Calculated properties

freestanding Ga2O3 membrane with (010) faces and 10 cation layers, taken from the β polymorph (C2/m), indexed with a = 12.2 Å, b = 3.0 Å, c = 5.8 Å, coverage of 3 HCl per 69 Å² on each surface by r²SCAN on r²SCAN+rVV10 geometries (remark: not checked against measurements) => surface energy (mean of both faces, relative to the crystal and free HCl at 0 K) 0.15 J/m2, energy relative to the bulk β (C2/m) phase and free HCl at 0 K 32.9 meV per cation, energy change from the bare film (per HCl taken up, negative if favorable) -1.978 eV
dehydrated amorphous SiO2 with strained, exposed Si sites and 1.4 free OH/nm², surface Si atom (bonded to 3 O, and to F of the adsorbate; 1.5 Å below the adsorbate-free surface's top heavy atom) beside reacted WF6 (split into F5W (on O) and F (on Si)), at a coverage of 0.69/nm² by r²SCAN+rVV10 (remark: one small patch, and a learned potential made the glass; the surface is metastable, as it has a lower form; other products may be lower) => shortest bond length Si-O 1.61 Å, longest bond length Si-O 1.62 Å, bond length Si-F (to the adsorbate) 1.57 Å
pair of neutral Te and Os atoms in vacuum, lowest electronic state found, unrestricted calculation by scalar-relativistic MP2 (remark: unlike r2SCAN's) => net number of unpaired spins (1.8 Å apart) 0.00, net number of unpaired spins (2 Å apart) 4
bare (110) face of molybdenum, trimethylaluminium adsorbed, in-plane cell area 1.12 nm² by transition-state theory on r²SCAN+rVV10 (remark: a lower, reacted state exists) => Arrhenius activation energy of molecular desorption (250 °C) 2.14 eV, log10 of the prefactor of molecular desorption in s⁻¹ (250 °C) 19.6, log10 of the rate constant of molecular desorption in s⁻¹ (150 °C) -5.9, log10 of the rate constant of molecular desorption in s⁻¹ (250 °C) -1.0, log10 of the rate constant of molecular desorption in s⁻¹ (350 °C) 2.3, log10 of the rate constant of molecular desorption in s⁻¹ (450 °C) 4.6